Simulation summary

According to r²SCAN, rutile (TiO₂) has a minimum titanium–oxygen bond distance d_min of 1.95 Å.
At the r²SCAN level, a (131)-oriented Sc₆Se₅S surface (C2/m) (outermost layer Sc, subsurface Sc₄Se₅S) shows a surface energy σ of 0.6 J m⁻².
At the r²SCAN+U level, a configurationally random alloy of Sr₂V₀.₅Ti₀.₅O₄ (I4/mmm) shows an E_mix of -1.9 meV atom⁻¹, an alloy interaction parameter of -0.054 eV per shared site, a spin magnetisation per atom of 0.00 Bohr magnetons per atom, a crystal density of 5.08 g/cm3 and an excess volume over the linear Vegard interpolation between end members of 0.0 %.
At the r²SCAN level, a neutral W vacancy defect in Ti₃W (Fm-3m) (W-rich) shows an unrelaxed E_form of 2.17 eV and a change in total magnetic moment of 1 Bohr magnetons.
According to r²SCAN+rVV10 with HSE06 band edges, a N atom occupying a Se lattice site in Ge₃SeS₂ (P2₁/m) (in the growth that favours it most) has a formation energy (EF = Eg/2) of 1.17 eV.
According to r²SCAN+rVV10 with HSE06 band edges, interstitial Si in ZnSiSb₂ (I-42d) (in the growth that favours it most) has a formation energy (EF = Eg/2) of 3.25 eV.
At the HSE06 level, UHSe₂ (R3m) shows a computed Eg (1L) of 1.88 eV.
According to HSE06, migration of the N interstitial in BeO (P6₃mc) (wurtzite, singly negative) has a 3D migration barrier of 1.89 eV.
At the r²SCAN level, a (101)-oriented CaCoNiSi₂ surface (I-4m2) (outermost layer half a layer of Ca, subsurface Co) shows a work function Φ of 2.8 eV.
At the r²SCAN level, the (121) surface of MgAlBO4 (Pnma) (ending in half a plane of O over 3 O) shows a surface energy σ of 1.6 J m⁻².
At the r²SCAN level, a neutral Mg vacancy defect in CsCl-type MgRh (Mg-rich) (remark: ends as Rh on Mg's site beside a vacancy of Rh) shows an unrelaxed E_form of 3.81 eV and a change in total magnetic moment of 0.0 Bohr magnetons.
At the r²SCAN level, a (100)-oriented Y₆Mg₅Zn surface (Cmmm) (outermost layer Y₆Mg₅Zn, subsurface Y₆Mg₅Zn) shows a work function Φ of 3.6 eV.